DFT results

Nb2Mn (space group P-3m1) by PET-OMat-S (machine-learned potential) (remark: without LO-TO splitting) => top optical phonon 258 cm⁻¹
ZrTaMo6 (space group Amm2) by DFT (PBEsol) (remark: without LO-TO splitting) => top optical phonon 276 cm⁻¹